Crystal & Space group & Method & Magnetic moment [μ_B/atom] \\
\hline
ScV4C5 & R-3m & DFT (PBEsol) & 0.00 \\
AgRhC₂O₆ & P6₃/m, #176 & r2SCAN+D4 & 0.00 \\
PdCs₂F₄ & P4/mmm, #123 & r2SCAN+rVV10 & 0.00 \\
Nb₂AgNaO₆ & R3, #146 & r2SCAN meta-GGA & 0.00 \\
NaAgSn2Te3 & R3m & DFT (PBE) & 0.00 \\
IrLa₂I & P6₃/mmc, #194 & r2SCAN+rVV10 & 0.00 \\
ordered K₀.₇₅Na₀.₂₅Cl & Pm3̄m, #221 & r2SCAN meta-GGA & 0.00 \\
CuBa₂Si & P6₃/mmc, #194 & r2SCAN meta-GGA & 0.00 \\
Zn₁₂Li & I4/mmm, #139 & r2SCAN meta-GGA & 0.00 \\
sodium bismuth double tungstate & I4̄, #82 & r2SCAN meta-GGA & 0.00 \\
MgCs₂GeBr₆ & P6₃mc, #186 & r2SCAN+rVV10 & 0.00 \\
BeNa₂GeO₄ & I4̄, #82 & r2SCAN meta-GGA & 0.00 \\
BiBa₂ & I4/mmm, #139 & r2SCAN+rVV10 & 0.31 \\
titanium disulphide & P3̄m1, #164 & DFT-LDA & 0.00 \\
potassium germanium tribromide & R3c, #161 & r2SCAN+rVV10 & 0.00 \\
PtBi₂Se₂S₃ & P3̄m1, #164 & r2SCAN+D4 & 0.00 \\
Cu3TaTe4 & P-43m & DFT (PBE) & 0.00 \\
tritin tetraoxide & P2₁/c, #14 & HSE06 hybrid DFT & 0.00 \\
SnWO4 & Pc & r2SCAN meta-GGA & 0.00 \\
diaspore (AlO(OH)) & Pnma & r2SCAN meta-GGA & 0.00 \\
NiLaBN & P4/nmm, #129 & r2SCAN meta-GGA & 0.00 \\
LaBa₂N₂Cl & Pc, #7 & r2SCAN+rVV10 & 0.00 \\
PtTe & R3̄m, #166 & r2SCAN meta-GGA & 0.00 \\
Sn₂Ti₆B & P6̄2m, #189 & r2SCAN meta-GGA & 0.00 \\
Li5Cd3 & P63/mcm & r2SCAN+rVV10 & 0.00 \\
BiAuRb₂ & Cmcm, #63 & r2SCAN+rVV10 & 0.00 \\
triclinic cupric tungstate & - & r2SCAN meta-GGA & 0.00 \\
Na3AgS2 & Ibam & HSE06 hybrid DFT & 0.00 \\
Nb3Re3Si2B & Fmmm & r2SCAN meta-GGA & 0.00 \\
Al₃Ca₂O₆ & I4̄3m, #217 & r2SCAN meta-GGA & 0.00 \\
InHg₃Se₄Br & P1, #1 & r2SCAN+rVV10 & 0.00 \\
AuSiSb & Cc & r2SCAN+D4 & 0.00 \\